Computed values

- MoGe2, film, in (001) orientation,, approximately 8 Å thick, with As on the outermost Ge sites: r2SCAN work function φ 4.86 eV
- tetragonal LuBiV2O8 [I-4]: PBE (remark: doubtful: it includes the strain energy of another functional's geometry) excess enthalpy over a mechanical mixture of I41/a BiVO4 and I41/a LuVO4 6.635 meV per atom